DFT (r2SCAN) run on KCo2Se2 (space group I4/mmm) (remark: doubtful: it relaxed to a cell whose proportions differ from the given one's by over 8%) finished: magnetic moment = 0.99 μB/atom
DFT (r2SCAN) run on RbKZn2P2 (space group P-3m1), (11-20) surface, 4.0 Å film finished: surface energy = 0.46 J/m2
DFT (PBEsol) run on CdHg2SeTe2 (space group Imm2), (100) surface, 6.8 Å film finished: ionization potential = 5.04 eV
DFT (PBEsol) run on CaNiGa4 (space group Pmma), V_Ga[0] defect (next to 2 Ca, 8 Ga and 2 Ni), 24-atom supercell, referenced to the pure elements finished: formation energy = 0.33 eV
hybrid DFT (HSE06) run on RbPS3 (space group Immm), (110) surface, 5.4 Å film finished: mean distance to the nearest neighbour = 2.302 Å, distance between the film's outermost nuclei = 2.579 Å, shortest distance between two atoms = 1.973 Å
HISS run on FeBi2F8 (010) surface (space group C2/m), 11.0 Å thick finished: ionization potential = 6.89 eV
LDA+U run on Cs2PuO2Cl4 (space group C2/m), (001) surface, 11.8 Å film finished: magnetic moment = 0.22 μB/atom
hybrid DFT (HSE06) run on Al4Hf2ZrC6 (space group R3m), V_C[0] defect (site 3 of 6), calculated in a cell of 52 atoms finished: density of states within about 0.4 eV of the Fermi level = 0.116 states/eV per atom
DFT (r2SCAN) run on IrAu8 (110) surface (space group I4/mmm), 18.2 Å thick finished: density of states within about 0.2 eV of the Fermi level = 0.521 states/eV per atom
WC run on Pd3Ag2Hg2 (space group C2/c) finished: density of states within about 0.4 eV of the Fermi level = 0.325 states/eV per atom
r2SCAN+D3(BJ) run on TiTe (space group P4/nmm), atomically thin sheet, 4L finished: work function = 3.83 eV
GAM run on ZrFeSb (space group P63mc) (remark: doubtful: it includes the strain energy of another functional's geometry) finished: formation energy = -0.10 eV/atom